Calculated properties

- pyrochlore Lu₂V₂O₇, NSP calculation: vdW-DF (remark: doubtful: it includes the strain energy of another functional's geometry) relative energy vs. FM start 242.7 meV per V atom
- Co₃Ni₃Ru₂ in Pmmm: HSE12s D(E) averaged from about 0.2 eV below to about 0.2 eV above E_F 0.301 states/eV per atom, DOS spin polarization near E_F -31.57 %, maximum site-projected spin moment 2.387 μ_B
- Sr₃Pb₃N₂Bi₂ in P3̄m1, P = 1 GPa: B3LYP (remark: doubtful) theoretical bandgap 0.60 eV
- Mn6CN2 in P-31m, at 5 GPa: PBEsol net magnetic moment μ 1.14 μB/atom
- RbCd₄P₂Bi in R3̄m: PBEsol E_form -0.14 eV/atom
- Bi₂Sb₂Se₃Te₃ in Pm: SG4 D(E) averaged from about 0.2 eV below to about 0.2 eV above E_F 0.149 states/eV per atom
- Hg3MgSe2Te2 in R3m: r²SCAN calculated density 6.784 g cm⁻³, average nearest-neighbor distance 2.711 Å, lattice parameter a 4.485 Å, c lattice constant 43.81 Å, mean Mg-site bond distance (CN = 4) 2.698 Å
- La3NbO7 in Pnma, -1.2% biaxial strain in the (100) plane: HSE06 theoretical lowest direct bandgap 4.437 eV, directional harmonic mean hole mass ⟨1/m_h*⟩⁻¹ 2.115 m_e
- MgScAlTe₄ in I4̄, +0.5% axial strain in the [110] direction: HSE06 average electron effective mass 0.50 m_e
- CsCl-type CoFe, biaxially strained by +4.5% in the (110) plane: PBEsol calculated density 8.236 g cm⁻³, average nearest-neighbor distance 2.408 Å, shortest Co–neighbor distance in the first coordination shell 2.408 Å, maximum distance from Co to its first-shell neighbors 2.533 Å, out-of-plane strain ε_⊥ for the (110) orientation -3.368 % [measured: unstrained CoFe (wairauite, Pm-3m): density 8.23 g/cm³ (calculated from X-ray cell)]
- Rb₂SBr₄ in I4/mmm, sheared by +3% between the [100] and [001] axes: PBEsol strain-induced change in total energy 0.653 meV per atom, τ_shear 0.193 GPa
- Y₄SiO₈ in C2/m: HSE06 theoretical bandgap 5.07 eV
- GaAl₄As₂Sb₃ in I4̄m2: r²SCAN directional harmonic mean hole mass ⟨1/m_h*⟩⁻¹ 0.200 m_e
- Ca₃RuFe₂O₉ in P4/mmm, lattice fixed to that of Sr₃RuFe₂O₉: PBEsol average nearest-neighbor distance 2.044 Å, mean Ca-site bond distance (CN = 12) 2.723 Å
- Mg₃P₂O₈ in Cmce, biaxially strained by -2% in the (001) plane: r²SCAN theoretical lowest direct bandgap 6.645 eV
- Ba₂AuO₂I in R3̄m: PBEsol static k value 9.1
- SrInAlS4 in P4/nbm, on the lattice of SrGaAlS4: r²SCAN directional harmonic mean hole mass ⟨1/m_h*⟩⁻¹ 1.463 m_e
- Cd₂Zn₃Ga₃ in R32: PET-OMAD-S (machine-learned potential) elastic modulus C44 10.11 GPa, Poisson's ratio from the Hill-averaged bulk and shear moduli 0.442, polycrystalline P-wave velocity 3.135 km/s, polycrystalline transverse sound velocity 1.014 km/s, Debye temperature from elastic constants 132.2 K
- Nb₃Mn₅Co₃Zn in P3m1: AM05 net magnetic moment μ 0.07 μB/atom
- NaPbSeF in P4/nmm: optB88-vdW average electron effective mass 0.36 m_e
- BaNiSn2 in Cmcm: HSE06 minimum optical phonon frequency ω_min at the Γ point (imaginary modes negative) 55.98 cm^-1
- W₂Co₃PtNi₂ in Pmm2: PBEsol E_form -0.05 eV/atom
- Cr2Ga2Se5 in P-3m1: rVV10 (remark: without LO-TO splitting) highest-frequency Γ mode without LO–TO splitting 243 cm^-1
- Be₈CoIrAl₂ in P4̄m2, P = 6 GPa: sX-LDA lowest photon energy hν with α ≥ 10 μm⁻¹ 1.047 eV, 589 nm reflectivity 48.23 %, refractive index n (λ = 589 nm) 4.628, extinction coefficient at 589 nm 2.020, refractive index n (λ = 193 nm) 2.083, extinction coefficient at 193 nm 2.559
- Ti₃Pt₃GeSi₂ in Imm2: TPSS E_form -0.85 eV/atom
- YNiAu₄ in F4̄3m: SevenNet-l3i5 (machine-learned potential) (remark: without LO-TO splitting) highest-frequency Γ mode without LO–TO splitting 208 cm^-1
- Mg₂Pb₃S₃Se₂ in Imm2, biaxially strained by +2% in the (001) plane: HSE06 maximum distance from Pb to its first-shell neighbors 3.165 Å, out-of-plane strain ε_⊥ for the (001) orientation -1.333 %
- SnMnS₃ in P2₁/m, lattice fixed to that of CoMnS₃: r²SCAN net magnetic moment μ 0.21 μB/atom
- Ta4Ir5P5 in I-4: r²SCAN average electron effective mass 0.37 m_e
- YCuGe in P-6m2: PBEsol theoretical bandgap 0.00 eV
- Sr₂ScTaO₆ in P4/mmm, lattice fixed to that of Ba₂ScTaO₆: mBJ (remark: doubtful) directional harmonic mean hole mass ⟨1/m_h*⟩⁻¹ 1.742 m_e
- hexagonal-diamond Ge in P6₃/mmc, biaxially strained by +1.5% in the (112̄0) plane: HSE06 theoretical bandgap 0.33 eV